Simulation summary

- Si• dangling bond, back-bonded to C, C and O, near the SiO2/3C-SiC(001) interface, 0.8 Å into the 3C-SiC from interface 1, total charge +1, reaction: Si-H + H on an anion → bare Si + H2: HSE06 (remark: one path at one site in one model; this method missed its lab check) energy of the initial state relative to the neutral dangling bond alone, H2 in the gas and a hole at the valence edge of 3C-SiC -1.91 eV, energy of the final state relative to the neutral dangling bond alone, H2 in the gas and a hole at the valence edge of 3C-SiC -1.67 eV